| compound | space group | theory | formation energy [eV atom⁻¹] | measured |
|---|---|---|---|---|
| Br6Li2Se | P42/mnm, No. 136 | HSEsol | -0.76 | - |
| BCd15Cu8In8PS31 | P1, No. 1 | r2SCANh | -0.71 | - |
| SnTa3 | P4/nmm, No. 129 | r²SCAN | 0.05 | - |
| CrRbTe2 | R-3m, No. 166 | r2SCAN+rVV10 | -0.80 | - |
| Mo3NaTe3 | P63/m, No. 176 | r2SCAN+rVV10 | -0.49 | - |
| O2Si | I-42d, No. 122 | r²SCAN | -3.02 | O2Si (alpha, P3121): formation enthalpy -910.94 kJ/mol (298 K) |
| SnVW | Cmcm, No. 63 | r²SCAN | 0.07 | - |
| AlN2Ti3 MAX phase | - | r²SCAN | -1.51 | - |
| IrMoPt7 | Fmm2, No. 42 | r²SCAN | -0.18 | - |
| TlPbY15Ni15O56 | C2 | r2SCAN+U | -2.12 | - |
| ordered In16SbTe7.5S15.5 | Cm, No. 8 | HSEsol | -0.54 | - |
| WC-type NV | - | r²SCAN | -1.35 | NV (Fm-3m): formation enthalpy -217.1 kJ/mol (298.15 K) |
| CdIn2Sn2Se2S6 | Imm2 | r2SCAN+rVV10 | -0.64 | - |
| MgVO2 | P4/m | HSE | -2.63 | - |
| AlSb | F-43m, No. 216 | r2SCANh | -0.31 | formation enthalpy -50.2 kJ/mol, or -0.26 eV/atom |
| NRe2 | P63/mmc, No. 194 | r²SCAN | -0.05 | NRe2 (phase not stated): formation enthalpy 4.1 kJ/mol (298 K) |